Calculated properties

When an In atom (bonded to 5 O; 3.63 Å from the defect) at an O vacancy holding one H (charge -1; as H on metal; the missing O was bonded to 3 In; nearest metals In at 2.0 Å, In at 2.6 Å, In at 2.9 Å, Zn at 3.1 Å and In at 3.6 Å) in low-density a-InGaZnO4 model with ρ = 4.75 g·cm⁻³ is calculated with DFT (r2SCAN) (remark: such values missed their lab check, which had only other elements; a learned potential made the glass; metals trap two of the electrons, and in HSE06 such forms are almost never as stable as charge +1), the ¹¹⁵In quadrupole coupling C_Q (eQV_zz/h) is 340 MHz and the EFG asymmetry parameter η is 0.78.